DFT results

According to LDA, monoclinic CuI₄Sb in P2/m has a mean distance from the I site to its 3 nearest neighbours of 2.889 Å.